Task: estimate the RPBE on rescaled r2SCAN geometries result for an additional O atom in a-W₃₉Si₂₃N₃₈ (in one cell, at the most stable site, with nearby atoms Si 1.61, Si 1.62, N 2.50 Å away, without zero-point energy) (remark: not checked against measurements; a site's energy may be too low, if the glass itself settled; a cell of the glass isn't fully settled; a most stable site has a host atom moved to another place, and a lower one may have been missed; a learned potential made the glass).
Answer: ΔE_sol per atom from triplet O₂(g) at the lowest-energy site -3.23 eV

Task: estimate the PBEsol on rescaled r2SCAN geometries result for an additional B atom in a-TaN (in one cell, at the most stable site, with nearby atoms Ta 2.20, Ta 2.28, Ta 2.28, Ta 2.32, Ta 2.36, Ta 2.41 Å away, without zero-point energy) (remark: not checked against measurements; a most stable site has a host atom moved to another place, and a lower one may have been missed; a learned potential made the glass).
Answer: lowest-energy-site solution energy per atom vs. α-rhombohedral B -0.46 eV

Task: estimate the PBEsol on rescaled r2SCAN geometries result for an additional He atom in a-Ta₄N₅ (mean over cells, without zero-point energy) (remark: not checked against measurements; a cell of the glass isn't fully settled; a learned potential made the glass).
Answer: dissolution energy at the most stable site per atom, from He gas 0.68 eV

Q: What does RPBE on rescaled r2SCAN geometries give for an additional B atom in a-Ta₄N₅ (mean over cells, without zero-point energy) (remark: not checked against measurements; a most stable site has a host atom moved to another place, and a lower one may have been missed; a learned potential made the glass)?
A: The lowest-energy-site solution energy per atom vs. α-rhombohedral B is -0.43 eV.

Task: estimate the RPBE on rescaled r2SCAN geometries result for an additional O atom in a-ZrB₂ (in one cell, at the most stable site, with nearby atoms Zr 2.10, Zr 2.12, Zr 2.14, Zr 2.19 Å away, without zero-point energy) (remark: not checked against measurements; a learned potential made the glass).
Answer: ΔE_sol per atom from triplet O₂(g) at the lowest-energy site -3.56 eV

Task: estimate the RPBE on rescaled r2SCAN geometries result for an additional N atom in a-MoN (in one cell, at the most stable site, with nearby atoms Mo 2.08, Mo 2.10, Mo 2.10, Mo 2.19, Mo 2.26, Mo 2.34 Å away, without zero-point energy) (remark: not checked against measurements; a learned potential made the glass).
Answer: solution energy per atom at the most stable site relative to N₂ gas -0.11 eV

Task: estimate the RPBE on rescaled r2SCAN geometries result for an extra N atom in amorphous Ta50N32O18 (in one cell, at the most stable site, with nearby atoms Ta 2.06, Ta 2.11, Ta 2.14, Ta 2.20 Å away, without zero-point energy) (remark: not checked against measurements; a cell of the glass isn't fully settled; a most stable site has a host atom moved to another place, and a lower one may have been missed; a learned potential made the glass).
Answer: solution energy per atom at the most stable site relative to N₂ gas -1.79 eV

Q: What does PBEsol on rescaled r2SCAN geometries give for an additional Cl atom in a-Ru₃₇Ta₃₇N₂₆ (in one cell, at the most stable site, with nearby atoms N 2.64, Ta 2.64, Ta 2.66, Ta 2.69, N 2.77, Ta 2.82, N 2.88, N 2.89, N 2.90, Ta 2.92, Ta 3.36 Å away, without zero-point energy) (remark: not checked against measurements; a learned potential made the glass)?
A: The solution energy per atom at the most stable site relative to Cl₂ gas is -1.51 eV.

Task: estimate the RPBE on rescaled r2SCAN geometries result for an additional Br atom in a-Ta₂N (mean over cells, without zero-point energy) (remark: not checked against measurements; a cell of the glass isn't fully settled; a most stable site has a host atom moved to another place, and a lower one may have been missed; a site's energy may be too low, if the glass itself settled; a learned potential made the glass).
Answer: solution energy per atom at the most stable site relative to Br₂ gas 0.64 eV

Task: estimate the RPBE on rescaled r2SCAN geometries result for an extra Cl atom in amorphous Ta4N (in one cell, at the most stable site, with nearby atoms Ta 2.42, Ta 2.48, Ta 2.48, Ta 2.49, Ta 2.63, N 2.70, Ta 2.74 Å away, without zero-point energy) (remark: not checked against measurements; a most stable site has a host atom moved to another place, and a lower one may have been missed; a learned potential made the glass).
Answer: solution energy per atom at the most stable site relative to Cl₂ gas -0.03 eV

Q: What does DFT-r2SCAN give for an additional N atom in a-Ta₅₀Si₂₀N₃₀ (mean over cells, without zero-point energy) (remark: not checked against measurements; the glass itself settled at a site, which makes this unsure; a learned potential made the glass)?
A: The solution energy per atom at the most stable site relative to N₂ gas is -1.46 eV.

Task: estimate the RPBE on rescaled r2SCAN geometries result for an additional O atom in a-Ru₅₀Zr₅₀ (mean over cells, without zero-point energy) (remark: not checked against measurements; a most stable site has a host atom moved to another place, and a lower one may have been missed; a learned potential made the glass).
Answer: ΔE_sol per atom from triplet O₂(g) at the lowest-energy site -4.20 eV

Q: What does DFT-r2SCAN give for an additional He atom in a-TaN (in one cell, at the most stable site, with nearby atoms N 2.38, N 2.52, N 2.53, N 2.58, Ta 2.64, N 2.67, N 2.70, Ta 2.77, Ta 2.87, Ta 3.02, Ta 3.12, Ta 3.12, Ta 3.18, Ta 3.35, Ta 3.36 Å away, without zero-point energy) (remark: not checked against measurements; a learned potential made the glass)?
A: The dissolution energy at the most stable site per atom, from He gas is 0.67 eV.

Task: estimate the PBEsol on rescaled r2SCAN geometries result for an additional Br atom in a-WSi₂ (in one cell, at the most stable site, with nearby atoms W 2.48, W 2.52, Si 2.81, Si 2.81 Å away, without zero-point energy) (remark: not checked against measurements; a site's energy may be too low, if the glass itself settled; a most stable site has a host atom moved to another place, and a lower one may have been missed; a learned potential made the glass).
Answer: solution energy per atom at the most stable site relative to Br₂ gas 1.03 eV

Task: estimate the DFT-r2SCAN result for an additional Cl atom in a-Mo₂C (in one cell, at the most stable site, with nearby atoms Mo 2.34, Mo 2.41, Mo 2.44, Mo 2.54, Mo 2.70, Mo 2.95, Mo 2.99 Å away, without zero-point energy) (remark: not checked against measurements; the glass itself settled at a site, which makes this unsure; a most stable site has a host atom moved to another place, and a lower one may have been missed; a learned potential made the glass).
Answer: solution energy per atom at the most stable site relative to Cl₂ gas 1.15 eV

Task: estimate the DFT-r2SCAN result for an additional He atom in a-WSi₂ (in one cell, at the most stable site, with nearby atoms Si 2.55, Si 2.64, Si 2.68, Si 2.69, Si 2.71, Si 2.73, Si 2.75, W 2.96, W 3.39, W 3.41, W 3.44, W 3.45, W 3.55, W 3.61, W 3.76 Å away, without zero-point energy) (remark: not checked against measurements; a most stable site has a host atom moved to another place, and a lower one may have been missed; a learned potential made the glass).
Answer: dissolution energy at the most stable site per atom, from He gas 1.03 eV

Q: What does DFT-r2SCAN give for an additional Br atom in a-WN (mean over cells, without zero-point energy) (remark: not checked against measurements; a site's energy may be too low, if the glass itself settled; a most stable site has a host atom moved to another place, and a lower one may have been missed; the glass itself settled at a site, which makes this unsure; a learned potential made the glass)?
A: The solution energy per atom at the most stable site relative to Br₂ gas is 0.46 eV.

Q: What does PBEsol on rescaled r2SCAN geometries give for an additional B atom in a-Ti₆₀Ni₄₀ (in one cell, at the most stable site, with nearby atoms Ni 2.17, Ti 2.33, Ti 2.34, Ti 2.38, Ti 2.43, Ti 2.43, Ti 2.43, Ti 2.47, Ti 2.97 Å away, without zero-point energy) (remark: not checked against measurements; a site's energy may be too low, if the glass itself settled; a most stable site has a host atom moved to another place, and a lower one may have been missed; a learned potential made the glass)?
A: The lowest-energy-site solution energy per atom vs. α-rhombohedral B is -1.36 eV.

Q: What does RPBE on rescaled r2SCAN geometries give for an additional C atom in a-Ir₄₅Ta₅₅ (in one cell, at the most stable site, with nearby atoms Ta 2.09, Ta 2.11, Ta 2.16, Ta 2.20, Ta 2.27, Ta 2.34 Å away, without zero-point energy) (remark: not checked against measurements; a learned potential made the glass)?
A: The solution energy per solute atom at the energetically preferred site, with respect to diamond is -0.85 eV.

Q: What does DFT-r2SCAN give for an additional C atom in a-Ta₅₀C₂₅N₂₅ (in one cell, at the most stable site, with nearby atoms Ta 2.21, Ta 2.22, Ta 2.30, Ta 2.30, Ta 2.31, Ta 2.35 Å away, without zero-point energy) (remark: not checked against measurements; a learned potential made the glass)?
A: The solution energy per solute atom at the energetically preferred site, with respect to diamond is -0.54 eV.

Task: estimate the DFT-r2SCAN result for an additional S atom in a-TaN (in one cell, at the most stable site, with nearby atoms Ta 2.37, Ta 2.43, Ta 2.46, Ta 2.67 Å away, without zero-point energy) (remark: not checked against measurements; the glass itself settled at a site, which makes this unsure; a most stable site has a host atom moved to another place, and a lower one may have been missed; a learned potential made the glass).
Answer: ΔE_sol per atom from triplet S₂(g) at the lowest-energy site -2.00 eV